| Formula | Space group | Case | Method | Computed smallest direct gap [eV] | observed |
|---|---|---|---|---|---|
| (010)-oriented ordered Sn₀.₅Si₀.₅O₂ surface | Pc, #7 | 10.7 Å thick | LAK | 3.540 | - |
| alpha-quartz GeO2 | P3221 | (0001) surface, 5.8 Å film | RPBE | 1.839 | bulk GeO2 (hexagonal, quartz type, P3121): band gap = 6.6 eV |
| potassium aluminum molybdate (KAlMo₂O₈) | P-3m1, #164 | (10-10)-oriented surface, 9.7 Å thick | HSE06@PBE | 2.205 | - |
| Al2CTe | R3m | (11-20) surface, 3.6 Å film | hybrid DFT (HSE06) | 2.375 | - |
| zinc-blende cadmium selenide | - | - | PBE+D3(BJ) | 0.618 | band gap = 1.7 eV (sphalerite, 300 K, direct) |
| wurtzite GaAs | P63mc | (10-10) surface, 13.8 Å film | HSE06@PBE | 1.512 | bulk GaAs (zincblende, F-43m): band gap = 1.5 eV |
| α-CdSO4 | Pmn21 | (100) surface, 13.0 Å film | HSE06@PBE | 5.262 | - |
| cubic RbBH4 | F-43m | (001) surface, 13.9 Å film | DFT-PBEsol | 5.693 | - |
| hexagonal lanthanum oxysulfide | - | - | PBE0@PBE | 5.506 | - |
| In3P2As | I-4m2 | - | hybrid DFT (HSE06) | 0.831 | - |
| SnZnSSe | R3m | - | HSE06@PBE | 1.458 | - |
| B2NP | P3m1 | (11-20) surface, 5.8 Å film | hybrid DFT (HSE06) | 1.875 | - |
| ordered W₀.₂₅Mo₀.₇₅S₂ | Cm, #8 | nanosheet, 1 layer thick | DFT (LDA) | 1.697 | - |
| 4H-Ge | P63/mmc | - | DFT (r2SCAN) | 0.244 | - |
| PbHgTe₂ | R3m, #160 | nanosheet, 3 layers thick | SCAN | 0.256 | - |
| ordered GeS₀.₂₅Se₀.₇₅ | Pmc2₁, #26 | - | HSE06@PBE | 1.299 | - |